## Pd6B (space group Pmn21), (001) surface plane
r²SCAN results
remark: on the B side of (001), C next to Pd, O to B and Pd
energy of CO2's fragments side by side in r2SCAN: -0.31 eV

## MgCrPt2 (space group P4/mmm), (111) surface
r²SCAN results
remark: on (111), C next to Pt, O to Cr, Mg and Pt
energy of CO2's fragments side by side in r2SCAN: -1.06 eV

## Pd3B (space group Pnma), (001) surface plane
r²SCAN results
remark: on (001), C next to Pd, O to B
energy of CO2's fragments side by side in r2SCAN: -1.00 eV